Computed values

Calculations on the surface reaction Ti(CH3CH(CH2)CH3)F3(ads) → TiF3(ads) + CH3CH(CH2)CH3(ads) on Al-terminated Al3Ti(110) with r²SCAN+rVV10//rev-vdW-DF2 (remark: this method puts whole depositions too far uphill; may include the slab's own magnetism) yield a reaction energy for separately adsorbed reactants and products of 0.58 eV. With rev-vdW-DF2, we obtain for Ir(CH3C(O)CC(CH3)O)(C2H4)2 adsorbed on Ir(111) (remark: some starts fell apart, so it may be short-lived) a longest carbon-oxygen bond length in the adsorbate of 1.43 Å. Calculations on gaseous iPr (name: isopropyl radical) with CCSD(T)//ωB97X-D3(BJ) (remark: not checked against measurements) yield a vertical IP of 7.73 eV. Calculations on the gas-phase dissociative electron attachment e⁻ + WEtF5 → WF5 + C2H5⁻ with ωB97M-V//ωB97X-D3(BJ) (remark: not checked against measurements) yield a thermochemical threshold Eth(0 K) of 2.09 eV. Calculations on formation of separated RuBr2(CO)3⁻ and CO from the weakly bound fragment complex RuBr2(CO)4⁻ in the gas phase with ωB97M-V//ωB97X-D3(BJ) (remark: not checked against measurements) yield a dissociation energy D_0 of 0.11 eV. Calculations on an O atom (bonded to 3 In and 1 Zn; 3.96 Å from the defect) at interstitial H (charge +1; as a hydroxyl; nearest metals Zn at 2.4 Å, Zn at 2.6 Å, In at 2.6 Å, In at 2.8 Å and In at 3.0 Å) in amorphous oxide of In and Zn in the atomic ratio 1:1 with DFT (r2SCAN) (remark: not checked against measurements; a learned potential made the glass; without the cell's charged background, about 0.2 eV higher per unit of positive charge; with the core hole its sign may differ) yield an initial-state O 1s core-level binding energy shift relative to the O average in the defect-free film of 0.28 eV and an initial-state O 1s core-level binding energy shift relative to the same atom in the defect-free structure of 0.04 eV. With HSE06 on r²SCAN geometries, we obtain for a Zn atom (bonded to 4 O at 1.90 to 2.08 Å) in amorphous phase of In-Ga-Zn-O with 3:2:1 cation stoichiometry (defect-free, quenched sample 1) (remark: such values missed their lab check; a learned potential made the glass) a ⁶⁷Zn C_Q of 21.6 MHz. Calculations on a Re-for-Zr substitution (Re_Zr) in baddeleyite (ZrO2) (net spin 0 μB at charge +3 and 1 μB at charge +2) with DFT (r2SCAN) (remark: the host also self-traps holes; such barriers missed their lab check, and real ones can be far lower) yield a height of the crossing point above the initial-state minimum in the configuration coordinate diagram, hole capture at q = +2 of 0.01 eV and a Marcus barrier for hole capture in charge state +2 of 0.01 eV. Calculations on layer of Cl adatoms on the (110) surface of CoAl with mixed Al-Co termination (0.91 nm² cell) with r²SCAN+rVV10//rev-vdW-DF2 (remark: not checked against measurements; the energy of spin polarization is rev-vdW-DF2's; the slab's lower magnetic state isn't used) yield an average formation energy per adsorbed species at 9.9 per square nanometre, relative to Cl2 in the gas phase of -2.12 eV. With optB88-vdW//r²SCAN+rVV10, we obtain for the reaction EtI → I* + C2H5* (EtI = iodoethane) on amorphous HfO2 with 6.7 OH per 100 Å² of surface (1.19 nm² cell) (remark: r2SCAN+rVV10 missed its lab check on barriers; one patch of a glass that a learned potential made) an Ea from the adsorbed state of 1.11 eV and a transition-state energy relative to the separated reactants of 0.22 eV. Calculations on the gas-phase dissociative ionization e⁻ + iPr-fmd → (CH3)2CHNCHNC(CH3)2 + H⁺ + 2 e⁻ (parent molecule: the neutral radical of the N,N'-diisopropylformamidinato ligand) with r²SCAN-D4//ωB97X-D3(BJ) (remark: not checked against measurements) yield a thermochemical threshold Eth(0 K) of 15.17 eV. Calculations on a free-standing 0.43 nm thick (110) film of Mo3Si (Pm-3n) (5 atomic layers, both faces Si-terminated) with RPBE on rescaled r²SCAN geometries yield a Fermi-level DOS per atom of 0.705 states/(eV atom). Calculations on a free-standing 1.48 nm diameter [100] nanowire of cubic Pt (Fm-3m) (45 atoms per repeat) with RPBE on rescaled PBEsol geometries yield a Fermi-level DOS per atom of 2.53 states/(eV atom). With PBEsol (partly with r²SCAN force constants) + Boltzmann transport (3- and 4-phonon and isotope scattering), we obtain for zinc-blende Ge0.5Si0.5 (ordered model, 300 K, relaxation-time approximation) (remark: the real, disordered material conducts heat much less well) a phonon MFP at 10% thermal conductivity accumulation of 63 nm, a phonon MFP at 50% thermal conductivity accumulation of 870 nm and a phonon MFP at 90% thermal conductivity accumulation of 5700 nm. With transition-state theory on r²SCAN+rVV10, we obtain for the reaction C5H7O2* + H2 → Hacac + H* at a full inhibitor layer of acetylacetone (enol) (bound by Hacac → C5H7O2* + ½ H2; 2.7 per nm²) on clean Cu(111) (1.48 nm² cell, gas at 10 Pa) (remark: this method missed its lab check on layers' densities and losses) a log10(k_−1/s⁻¹) for the reverse step at 250 °C of 9.2, an Arrhenius activation energy for desorption of the gaseous product at 250 °C of 0.51 eV, a lg(A/s⁻¹), desorption of the gaseous product, T = 250 °C of 17.0, a log10[k_des(product) (s⁻¹)] at 250 °C of 12.1 and a log10 of the reaction probability at 250 °C of -7.2. Calculations on a N-for-O substitution (N_O) in α-Al2O3 (in its lowest form at each charge) with hybrid DFT (HSE06) (remark: not checked against measurements) yield a lowest principal value of the force dipole tensor at defect charge q = -1, Fermi level at the top of the valence band (positive when it dilates the crystal) of -0.5 eV, a P2 (principal elastic dipole components ordered P1 ≤ P2 ≤ P3, positive = expansive), q = -1, EF = E_VBM of 7.4 eV and a largest principal value of the elastic dipole tensor in charge state -1 with the Fermi level at the VBM (positive for lattice expansion) of 9.3 eV.